Computed values

Formula & Space group & Case & Theory & Remark & Surface energy [J/m²] \\
\hline
AlAuCaSr & Amm2 & (110) face, 6.2 Å thick & hybrid DFT (HSE06) & doubtful: it includes the strain energy of another functional's geometry & 0.6 \\
MnSn & P6/mmm & (10-10) face, 16.9 Å thick & HISS & doubtful: it includes the strain energy of another functional's geometry & 0.3 \\